Calculated properties

| Crystal | Case | Functional | Remark | C_Q (e²qQ/h) of ⁷¹Ga [MHz] |
|---|---|---|---|---|
| amorphous InGaZnO4 quenched at 3 K/ps | Ga atom (bonded to 4 O; 3.22 Å from the defect) at an O vacancy (charge 0; the missing O was bonded to 2 Ga and 1 Zn; nearest metals Zn at 1.4 Å, Ga at 1.6 Å, Ga at 2.6 Å, Ga at 3.2 Å and Zn at 3.5 Å) | HSE06 on r²SCAN geometries | such values missed their lab check; a learned potential made the glass; the sign means little, as η is near 1 | 13.9 |